Computed values

Crystal	System	Functional	Remark	Enthalpy of activation at 298 K (doublet pathway, from separated reactants) [kJ/mol]
gas-phase protolysis Co(EtCp)2 + N2H4 → Co(NH2NH)(EtCp) + EtCpH	EtCpH: 1-ethylcyclopentadiene	PBE0-D3(BJ)//ωB97X-D3(BJ)	the same calculation in ωB97M-V missed its lab check on activation energies	106.8